Calculated properties

Crystal  Space group  Method  Volume [Å³ per atom]
cubic NiSn2  Fm-3m  rSCAN  20.1